Simulation summary

## mascagnite ((NH<sub>4</sub>)<sub>2</sub>SO<sub>4</sub>)
r2SCAN+rVV10 results
average net Bader charge per N atom: -1.18 e
average net Bader charge per H atom: 0.51 e
average net Bader charge per S atom: 4.05 e
average net Bader charge per O atom: -1.43 e